Simulation summary

We ran DD-RSH-CAM on interstitial Cr in Ge4Se3S (P-1) (an ordered alloy) and found that its Cr–S nearest-neighbour bond length for charge +2 is 2.36 Å and its Cr–S nearest-neighbour bond length for charge 0 is 2.31 Å.